Computed values

Ti₂O₃ [Immm, No. 71] by r2SCAN+U -> dNN(Ti–O) 1.97 angstrom
Ba₄CrAs₄ [P4₂/nmc, No. 137] by r2SCAN+rVV10 -> dNN(Cr–As) 2.42 angstrom, dNN(Ba–As) 3.35 angstrom
Sc5Ni4In [P4/mmm] by r2SCAN meta-GGA -> dNN(Sc–Ni) 2.72 angstrom, smallest indium–indium separation d_min 3.16 angstrom
SrAu2GaGe [P4/nmm] by r2SCAN meta-GGA -> dNN(Au–Ge) 2.56 angstrom, dNN(Au–Ga) 2.61 angstrom, dNN(Sr–Ge) 3.39 angstrom
LaMoON₂ [P2₁/c, No. 14] by r2SCAN meta-GGA -> dNN(Mo–N) 1.91 angstrom, dNN(Mo–O) 2.14 angstrom, dNN(La–O) 2.42 angstrom
BaGdAuTe3 [Cmcm] by r2SCAN+rVV10 -> dNN(Au–Te) 2.76 angstrom, dNN(Gd–Te) 3.10 angstrom, dNN(Ba–Te) 3.47 angstrom
tetragonal perovskite KCrF₃ by r2SCAN+U -> dNN(Cr–F) 1.97 angstrom, dNN(K–F) 2.94 angstrom
Yb₂CuOsO₆ [C2/m, No. 12] by r2SCAN+U -> dNN(Os–O) 1.95 angstrom, dNN(Cu–O) 1.98 angstrom, dNN(Yb–O) 2.19 angstrom
Sc₄Pd₅Al [P4/mmm, No. 123] by r2SCAN meta-GGA -> dNN(Pd–Al) 2.70 angstrom, dNN(Sc–Pd) 2.82 angstrom
ScTiS [P4/nmm] by r2SCAN meta-GGA -> dNN(Ti–S) 2.49 angstrom, dNN(Sc–S) 2.59 angstrom
Ca₆Zn₂N [Fm3̄m, No. 225] by r2SCAN meta-GGA -> dNN(Ca–N) 2.37 angstrom, dNN(Ca–Zn) 3.51 angstrom
Ba₂Pd₅Pt₅ [Pmmm, No. 47] by r2SCAN meta-GGA -> dNN(Pd–Pt) 2.70 angstrom, smallest palladium–palladium separation d_min 2.72 angstrom, dNN(Ba–Pd) 3.17 angstrom